Computed values

Q: What does LDA give for L12 YAl3?
A: The mean atomic volume is 18.4 Å^3/atom.